Computed values

When the reaction BuSH → SBu* + H* (by S-H scission; BuSH = butanethiol) on bare C54-TiSi2(001) (1.57 nm² cell) is calculated with r2SCAN+rVV10 (remark: not checked against measurements; the slab has a lower form), the reaction energy with the products still adsorbed, referenced to the separated reactants is -2.25 eV.
When Si–N bond cleavage by H3PO4 together with H3O⁺ in the silicon nitride cluster model SiF3-N(SiH3)2 in aqueous solution (microsolvated by 3 additional H2O, c(preassociated etchant) = 1 mol/L, associative path) is calculated with LC-ωPBE-D3(BJ)/SMD//B3LYP-D4 (remark: this method missed its lab check; ωB97M-V's Si-N barriers are far below those from measured etch rates), the activation free energy at 25 °C (largest rise from the reactants or any earlier minimum) is 31.4 kJ/mol and the log10 of the Eyring rate constant per bond (s⁻¹) at 25 °C and 1 M preassociated etchant is 7.3.
When an O atom (bonded to 2 In and 2 Zn at 1.98 to 2.49 Å) in amorphous In-Zn-O with In:Zn = 1:2 (sample 2, generated by quenching, no defect introduced) is calculated with r2SCAN with semicore states (remark: such values missed their lab check; a learned potential made the glass), the electric quadrupole coupling constant C_Q of the O-17 nucleus is -2.47 MHz.
We ran r2SCAN+rVV10 on In3 cluster adsorbed on monolayer WSe2 (prior to any reaction with the substrate) (remark: this method missed its lab check) and found that its energy of the heaped or upright form less the flat-lying form is 0.30 eV.
We ran r2SCAN+rVV10 on an unsupported 8-cation-layer (101) slab cleaved from ferroelectric o-Hf0.5Zr0.5O2 (Pca21) (c-axis polarization, plane-by-plane Hf/Zr alternation, top and bottom each with 3 NH in place of O per 37 Å² cell) (remark: not checked against measurements; it may have no barrier to the lower form; only metastable) and found that its cation Bader charge averaged over cation layer 1 (layer 1 at the positive polar face) is 2.49 e, its cation Bader charge averaged over cation layer 2 (layer 1 at the positive polar face) is 2.60 e, its cation Bader charge averaged over cation layer 3 (layer 1 at the positive polar face) is 2.64 e, its cation Bader charge averaged over cation layer 4 (layer 1 at the positive polar face) is 2.67 e, its cation Bader charge averaged over cation layer 5 (layer 1 at the positive polar face) is 2.67 e and its cation Bader charge averaged over cation layer 6 (layer 1 at the positive polar face) is 2.68 e.
We ran HSE06-D3(BJ)//r2SCAN+rVV10 on the etch step (*Si)2(*SiCl)Si• + NF3(g) → (*Si)2(*SiCl)SiF + NF2(g) (the dangling bond taking F from NF3) on Si(100)(2×1) with two Cl atoms per dimer (one on each Si) (simulation box with 1.18 nm² in-plane area) (remark: its k-points omit Γ, so the gap may be too wide) and found that its calculated band gap of the thin slab before the reaction step, including surface states is 1.48 eV, its vacuum-aligned HOMO level of the starting slab is -6.32 eV, its pre-reaction lowest unoccupied energy level of the slab with respect to vacuum is -4.84 eV, its calculated Eg of the thin slab at the TS, surface states included is 1.27 eV, its calculated thin-slab band gap including surface states after the reaction step and removal of any gaseous product is 1.95 eV and its vacuum-aligned highest occupied level of the product slab, free of gaseous products is -6.61 eV.
When the gas-phase dissociation GaH(OH) → Ga(OH) + H is calculated with PBE0-D3(BJ)//ωB97X-D3(BJ) (remark: not checked against measurements), the bond dissociation energy (BDE) at 0 K is 1.05 eV.
When F_i in cubic gallium(III) phosphide (chemical potentials referenced to the elemental phases) is calculated with hybrid DFT (HSE06) (remark: a lower state may be missing; not checked against measurements), the defect formation energy E^f for a mid-gap Fermi level is -1.74 eV, the q minimizing the formation energy E_f(q) at EF = Eg/2 above the VBM is -1 e, the ΔEf(q = +1) with the Fermi energy at the VBM is -1.77 eV and the ΔEf(q = -1) with the Fermi energy at the VBM is -0.61 eV.
We ran HSE06 on r2SCAN geometries on an O atom (neighbours Ga at 1.82 Å (which has 3 O), Ga at 1.84 Å (4 O), Zn at 1.99 Å (4 O); 3.02 Å from the defect) at an O vacancy (charge +1; the missing O was bonded to 1 In, 1 Ga and 1 Zn; nearest metals Zn at 1.7 Å, Ga at 2.1 Å, In at 2.5 Å, Ga at 3.2 Å and Ga at 3.5 Å) in amorphous InGaZnO4 (cooled at 270 K/ps) (remark: a learned potential made the glass; this form is never the stable one in HSE06) and found that its local s spin magnetization inside the PAW sphere is 0.003 electrons and its spin-up minus spin-down p occupancy of the atom's PAW sphere is 0.054 electrons.
We ran harmonic transition-state theory on RPBE//rev-vdW-DF2 on the reaction vtms* → Si(CH3)2(CHCH2)* + CH3* on Al-terminated θ-CuAl2(001) (vtms: vinyltrimethylsilane, SiC5H12) and found that its log10(kf/s⁻¹) at 200 °C is -5.6, its log10(kf/s⁻¹) at 300 °C is -2.4, its log10(kf/s⁻¹) at 400 °C is -0.2, its log10 of the reverse rate constant in s⁻¹ at 300 °C, per site at unit coverages is -1.1 and its base-10 logarithm of the reactive sticking coefficient at 300 °C is -16.2.
When the etch step (*O)SiCl3 + HF(g) → *OH + SiCl3F(g) (HF breaking the last Si-O back bond; once the site has reacted with 2 HCl) on amorphous SiO2 with 4.1 OH per nm² (at the Si that starts bonded to O at 1.61, Cl at 2.01, Cl at 2.03 and Cl at 2.04 Å, whose 1.61 Å bond breaks, 1.45 nm² cell) is calculated with r2SCAN+rVV10 (remark: not checked against measurements; one patch of a glass that a learned potential made; one site of one small amorphous model; the surface is metastable, as it has a lower form), the initial-state adsorption energy Ead (negative for binding) is -0.64 eV, the overall reaction energy (isolated reactants to isolated products) is -0.10 eV, the ΔE_rxn (separated reactants → separated products, best site found) is -0.29 eV and the reaction energy from separated reactants to adsorbed products is -0.43 eV.
We ran LAK on r2SCAN geometries on an O atom (bonded to 1 In and 3 Zn; 3.42 Å from the defect) at interstitial H (charge +1; as a hydroxyl; nearest metals Zn at 2.4 Å, Zn at 2.4 Å, Zn at 2.6 Å, Zn at 2.7 Å and Zn at 2.7 Å) in amorphous In-Zn-O with In:Zn = 1:5 (remark: such values missed their lab check; a learned potential made the glass) and found that its electric quadrupole coupling constant C_Q of the O-17 nucleus is -1.42 MHz.
When a free-standing (-111) slab of monoclinic (P21/c) HfO2 with 6 cation layers (bare, doped with 1 Nb for Hf and 1 N for O per 44 Å² cell, dopants in the second cation layer) is calculated with r2SCAN+rVV10 (remark: not checked against measurements), the mean effective co-ordination number of niobium is 6.7, the avg. bond length (Nb) is 2.067 Å, the avg. Nb partial charge (Bader) is 2.80 e, the mean number of cations bound to N is 4, the avg. bond length (N) is 2.120 Å and the avg. N partial charge (Bader) is -1.59 e.
We ran optB88-vdW on rev-vdW-DF2 geometries on an ordered monolayer of the phosphonic acid C4H11O3P (R-PO(OH)2 → RPO3H* + ½ H2, R = butyl) on bare Cu(100) (4.51 molecules per nm², 2 per cell) (remark: this kind of calculation missed its lab check; such changes were mostly too negative; noisy by about 0.05 eV) and found that its WF shift vs. uncoated substrate is -0.91 eV.
When the layered Ruddlesden-Popper perovskite Sr3Ti2O7 (coherent (001) film at +1% biaxial strain, one I4/mmm domain, ideal R-P cell axes chosen so that a ≤ b, 0 K, strain held constant) is calculated with DFT (LDA) (remark: the same calculation in r2SCAN+rVV10 missed its lab check; functionals disagree on whether it's polar; its symmetry isn't settled), the mean static relative permittivity is 277, the out-of-plane static κ is 25.0, the static k-value in the a direction is 402, the static dielectric constant along b is 402 and the static dielectric constant along c is 25.0.
When a gas-phase ligand-exchange intermediate (reactants TiI4 + Al(CH3)2Cl, products TiClI3 + Al(CH3)2I) (singlet, with both the reactant and the product bonds) is calculated with PBE0-D3(BJ)//ωB97X-D3(BJ) (remark: not checked against measurements), the enthalpy minus the summed enthalpies of the isolated reactants, all at 298 K is -49.1 kJ/mol.
When vacancy-mediated migration of W in nickel monosilicide (NiSi) in Pnma (Ni-substitutional, in a pair with V_Ni, axes chosen so that c > a > b) is calculated with optB86b-vdW on r2SCAN geometries (remark: the same calculation in r2SCAN missed its lab check), the Ea for diffusion at constant cv is 1.98 eV.
We ran PBEsol on r2SCAN geometries on the γ-line for a rigid shift of 1/2[1-10] on the (111) plane of AuCu3 in Pm-3m (glide-plane interlayer distance 2.19 Å, biaxially compressed by 2% parallel to the slip plane) (remark: not checked against measurements) and found that its unstable stacking fault energy γ_usf with relaxation only normal to the slip plane is 495 mJ/m² and its generalized stacking fault energy (GSFE) at the end of the slip path, relaxed only normal to the fault plane is 123 mJ/m².
When the band of the N-H stretch of hydrogen-bonded NH bonded to Hf and Si (one mode per cell) at the reacting site after the step N-H* + HfCp(NMe2)3 → N-Hf(C5H5)(NMe2)2* + HNMe2 on β-Si3N4(0001) with NH2 and NH coverages of 6.0 and 6.0 nm⁻² (computational cell 1.5 nm² in area) is calculated with rev-vdW-DF2 (remark: such values missed their lab check in r2SCAN+rVV10; the product may have lower forms), the ω_harm is 3228 cm^-1.
When rutile-phase TiO2 containing 4 Ga in place of Ti and 2 vacant O sites per 8 formula units (most stable of the configurations tested, unstressed P1 structure, axes as in ideal rutile with a ≤ b) is calculated with r2SCAN+rVV10 (remark: not checked against measurements; the rutile cell is probably only metastable), the length of lattice vector a is 4.510 Å, the length of lattice vector b is 4.589 Å, the c lattice parameter is 3.008 Å, the V_cell/Z is 31.12 Å^3 and the largest departure of a unit-cell angle from 90° is 0.7 degrees.
When the surface reaction CH3CH2CH2_ads → CH3CH2CH_ads + H_ads on single-crystal Pt(111) is calculated with optB88-vdW//rev-vdW-DF2 (remark: not checked against measurements), the surface reaction energy ΔE, each adsorbate in its own cell is 0.08 eV.
When the gas-phase dissociative electron attachment e⁻ + SnEt2Cl2 → SnEt2Cl + Cl⁻ is calculated with B2GP-PLYP-D3(BJ)//ωB97X-D3(BJ) (remark: not checked against measurements), the 0 K thermochemical threshold energy is 0.53 eV.
We ran DD-RSH-CAM on C_Al in wurtzite aluminum nitride in P6_3mc (remark: this method missed its lab check) and found that its upper limit of the stable charge-state range is 1 e and its minimum stable charge state is -1 e.
When the TaSi2(10-12) slab with one Sb atom substituted at the Ta site 0.8 Å below its Si-terminated surface (Sb does not stay on-site when relaxed) is calculated with rev-vdW-DF2 (remark: this method missed its lab check on pure metals; metastable, as the impurity lies lower away from the site; reference state: metastable, as a structure with a displaced host atom lies lower), the E_segr from a like site at 4.2 Å depth to this site (negative if exothermic) is -3.35 eV.